DFT results

formula	system	functional	remark	O-Hf bond length (min) [Å]	d$_{max}$(O–Hf) [Å]	interatomic distance of the O-Mo bond (substrate to adsorbate) [Å]
hydroxylated m-HfO$_{2}$($\bar{1}$11) termination (per nm²: 2.3 terminal OH, 2.3 μ-OH, 2.3 H$_{2}$O)	surface O atom (bonded to 3 Hf, and to Mo of the adsorbate; 1.3 Å below the adsorbate-free surface's top heavy atom) beside intact adsorbed MoO2Cl2, adsorbed at a surface density of 0.76 × 10¹⁴ per cm²	r2SCAN+rVV10	a bond of the surface opens	2.13	2.47	2.01